Computed values

Li2MgS4Si (space group I-4), +1% biaxial strain in the (001) plane; r2SCAN (remark: doubtful); hole eff. mass (directional harmonic avg.): 1.340 mₑ